a-InGaZnO₄ (cooling rate 270 K/ps), O atom (bonded to 1 In, 1 Ga and 2 Zn; 3.17 Å from the defect) at an O vacancy (charge +2; the missing O was bonded to 2 In and 1 Zn; nearest metals Zn at 2.0 Å, In at 2.5 Å, In at 2.6 Å, Zn at 2.8 Å and Zn at 3.0 Å) by DFT (r2SCAN) (remark: not checked against measurements; a learned potential made the glass; includes a lasting rearrangement of the glass; without the cell's charged background, about 0.2 eV higher per unit of positive charge; with the core hole its sign may differ) → initial-state contribution to the O 1s binding energy shift from the average over O atoms in the defect-free film 0.66 eV, initial-state ΔBE(O 1s) vs. the same atom without the defect 0.07 eV
amorphous In2O3, O atom (bonded to 4 In; 3.64 Å from the defect) at an O vacancy (charge +2; the missing O was bonded to 3 In; nearest metals In at 2.4 Å, In at 2.6 Å, In at 2.8 Å, In at 3.8 Å and In at 3.9 Å) by DFT (r2SCAN) (remark: not checked against measurements; a learned potential made the glass; without the cell's charged background, about 0.2 eV higher per unit of positive charge; with the core hole its sign may differ) → initial-state contribution to the O 1s binding energy shift from the average over O atoms in the defect-free film -0.17 eV, initial-state ΔBE(O 1s) vs. the same atom without the defect -0.04 eV
amorphous In-Ga-Zn oxide (In:Ga:Zn = 2:3:1), O atom (bonded to 2 In, 1 Ga and 1 Zn; 3.42 Å from the defect) at an O vacancy (charge +2; the missing O was bonded to 1 In and 2 Ga; nearest metals Ga at 2.2 Å, In at 2.3 Å, Ga at 2.4 Å, Ga at 3.4 Å and Zn at 3.5 Å) by DFT (r2SCAN) (remark: not checked against measurements; a learned potential made the glass; without the cell's charged background, about 0.2 eV higher per unit of positive charge; with the core hole its sign may differ) → initial-state contribution to the O 1s binding energy shift from the average over O atoms in the defect-free film 0.52 eV, initial-state ΔBE(O 1s) vs. the same atom without the defect -0.03 eV
amorphous In-Ga-Zn oxide (In:Ga:Zn = 5:1:6), O atom (bonded to 3 In and 1 Zn; 2.72 Å from the defect) at an O vacancy holding two H (charge 0; as two H on metals; the missing O was bonded to 1 In and 3 Zn; nearest metals Zn at 1.9 Å, Zn at 1.9 Å, In at 2.1 Å, Zn at 2.2 Å and In at 3.6 Å) by DFT (r2SCAN) (remark: not checked against measurements; a learned potential made the glass; with the core hole its sign may differ) → initial-state contribution to the O 1s binding energy shift from the average over O atoms in the defect-free film 0.09 eV, initial-state ΔBE(O 1s) vs. the same atom without the defect 0.09 eV
amorphous multicomponent oxide with In, Ga and Zn cations in a mole ratio of 1:2:1, O atom (bonded to 2 In and 2 Ga; 3.45 Å from the defect) at an O vacancy holding one H (charge -1; as H on metal; the missing O was bonded to 1 In, 2 Ga and 1 Zn; nearest metals Ga at 1.8 Å, In at 2.0 Å, In at 2.2 Å, Zn at 2.5 Å and In at 3.2 Å) by DFT (r2SCAN) (remark: not checked against measurements; a learned potential made the glass; the structure isn't a minimum in HSE06; metals trap two of the electrons, and in HSE06 such forms are almost never as stable as charge +1; without the cell's charged background, about 0.2 eV higher per unit of positive charge; with the core hole its sign may differ) → initial-state contribution to the O 1s binding energy shift from the average over O atoms in the defect-free film -0.03 eV, initial-state ΔBE(O 1s) vs. the same atom without the defect -0.03 eV
amorphous multicomponent oxide with In, Ga and Zn cations in a mole ratio of 2:1:3, O atom (bonded to 2 In and 1 Ga; 2.68 Å from the defect) at interstitial H (charge -1; as a hydroxyl; nearest metals Zn at 2.4 Å, Zn at 2.6 Å, In at 2.7 Å, In at 2.7 Å and Zn at 2.8 Å) by DFT (r2SCAN) (remark: not checked against measurements; a learned potential made the glass; it may ionize in a larger cell; metals trap two of the electrons, and in HSE06 such forms are almost never as stable as charge +1; includes a lasting rearrangement of the glass; without the cell's charged background, about 0.2 eV higher per unit of positive charge; with the core hole its sign may differ) → initial-state contribution to the O 1s binding energy shift from the average over O atoms in the defect-free film -0.27 eV, initial-state ΔBE(O 1s) vs. the same atom without the defect -0.40 eV
amorphous multicomponent oxide with In, Ga and Zn cations in a mole ratio of 1:1:4, O atom (bonded to 1 In and 3 Zn; 3.61 Å from the defect) at interstitial H (charge -1; as a hydroxyl; nearest metals Zn at 2.2 Å, Zn at 2.7 Å, In at 2.7 Å, Zn at 2.7 Å and Zn at 2.8 Å) by DFT (r2SCAN) (remark: not checked against measurements; a learned potential made the glass; it may ionize in a larger cell; metals trap two of the electrons, and in HSE06 such forms are almost never as stable as charge +1; without the cell's charged background, about 0.2 eV higher per unit of positive charge; with the core hole its sign may differ) → initial-state contribution to the O 1s binding energy shift from the average over O atoms in the defect-free film -0.30 eV, initial-state ΔBE(O 1s) vs. the same atom without the defect -0.07 eV
amorphous In-Ga-O with In:Ga = 1:5, O atom (bonded to 3 Ga; 3.83 Å from the defect) at interstitial H (charge -1; as a hydroxyl; nearest metals Ga at 2.4 Å, Ga at 2.7 Å, In at 2.7 Å, Ga at 2.9 Å and Ga at 3.6 Å) by DFT (r2SCAN) (remark: not checked against measurements; a learned potential made the glass; metals trap two of the electrons, and in HSE06 such forms are almost never as stable as charge +1; includes a lasting rearrangement of the glass; without the cell's charged background, about 0.2 eV higher per unit of positive charge; with the core hole its sign may differ) → initial-state contribution to the O 1s binding energy shift from the average over O atoms in the defect-free film 0.23 eV, initial-state ΔBE(O 1s) vs. the same atom without the defect -0.01 eV
amorphous In-Ga-Zn oxide (In:Ga:Zn = 1:3:6), O atom (bonded to 1 In and 2 Zn; 3.56 Å from the defect) at interstitial H (charge -1; as a hydroxyl; nearest metals Zn at 2.4 Å, Zn at 2.7 Å, In at 2.7 Å, In at 2.7 Å and In at 2.8 Å) by DFT (r2SCAN) (remark: not checked against measurements; a learned potential made the glass; metals trap two of the electrons, and in HSE06 such forms are almost never as stable as charge +1; includes a lasting rearrangement of the glass; without the cell's charged background, about 0.2 eV higher per unit of positive charge; with the core hole its sign may differ) → initial-state contribution to the O 1s binding energy shift from the average over O atoms in the defect-free film -0.48 eV, initial-state ΔBE(O 1s) vs. the same atom without the defect -0.04 eV
amorphous Ga-Zn-O with Ga:Zn = 5:1, O atom (bonded to 3 Ga; 2.94 Å from the defect) at interstitial H (charge -1; as a hydroxyl; nearest metals Ga at 2.4 Å, Ga at 2.4 Å, Zn at 2.9 Å, Ga at 2.9 Å and Ga at 3.3 Å) by DFT (r2SCAN) (remark: not checked against measurements; a learned potential made the glass; metals trap two of the electrons, and in HSE06 such forms are almost never as stable as charge +1; without the cell's charged background, about 0.2 eV higher per unit of positive charge; with the core hole its sign may differ) → initial-state contribution to the O 1s binding energy shift from the average over O atoms in the defect-free film 0.42 eV, initial-state ΔBE(O 1s) vs. the same atom without the defect 0.16 eV
amorphous In-Ga-Zn oxide (In:Ga:Zn = 10:1:1), O atom (bonded to 2 In and 1 Zn; 3.72 Å from the defect) at interstitial H (charge -1; as a hydroxyl; nearest metals Zn at 2.3 Å, Ga at 2.4 Å, In at 2.6 Å, In at 2.6 Å and In at 2.9 Å) by DFT (r2SCAN) (remark: not checked against measurements; a learned potential made the glass; it may ionize in a larger cell; metals trap two of the electrons, and in HSE06 such forms are almost never as stable as charge +1; includes a lasting rearrangement of the glass; without the cell's charged background, about 0.2 eV higher per unit of positive charge; with the core hole its sign may differ) → initial-state contribution to the O 1s binding energy shift from the average over O atoms in the defect-free film -0.58 eV, initial-state ΔBE(O 1s) vs. the same atom without the defect 0.11 eV
amorphous multicomponent oxide with In, Ga and Zn cations in a mole ratio of 3:1:1, O atom (bonded to 4 In; 3.87 Å from the defect) at an O vacancy (charge 0; the missing O was bonded to 2 In, 1 Ga and 1 Zn; nearest metals In at 1.4 Å, Ga at 1.7 Å, Zn at 2.5 Å, In at 2.5 Å and In at 3.7 Å) by DFT (r2SCAN) (remark: not checked against measurements; a learned potential made the glass; with the core hole its sign may differ) → initial-state contribution to the O 1s binding energy shift from the average over O atoms in the defect-free film 0.18 eV, initial-state ΔBE(O 1s) vs. the same atom without the defect 0.34 eV